DFT results

When Ti4V2Au5C5 (space group No. 194) is calculated with r2SCAN meta-GGA, the volume per atom is 12.6 Å³/atom.

When LuTiO3 (space group No. 62) is calculated with r2SCAN+U, the shear modulus is 75 GPa and the Young's modulus is 199 GPa.

When Mg3Al4As6S8Br2 (space group No. 164) is calculated with r2SCAN+rVV10, the magnetic moment per atom is 0.00 μB per atom.

We ran the study of doping limits (r2SCAN, against HSE06's band edges) on Ba2TeS (space group No. 166) and found that its p-type doping limit relative to the valence band maximum is -0.24 eV, its depth of the n-type pinning level below the bottom of the conduction band is -1.46 eV and its larger of the n-type and p-type doping limits is -0.24 eV.

When Li2CdSnTe4 (space group No. 121) is calculated with r2SCAN+rVV10, the K0 is 29 GPa.

We ran r2SCAN+rVV10 on the (0 1 0) surface plane of Li2Ca9Sn3O4 (space group No. 65) and found that its specific surface energy is 0.87 J/m2.

We ran r2SCAN meta-GGA on the (01-12) surface of YAuTe2 (space group P3m1) and found that its specific surface energy is 0.18 J/m2.

When PbGe24Si11O72 (space group No. 3) is calculated with r2SCAN meta-GGA, the ΔHf is -2.08 eV per atom.